Simulation summary

V2TiO7(100) surface in Pa-3 by r2SCAN → surface energy per unit area 0.4 J m-2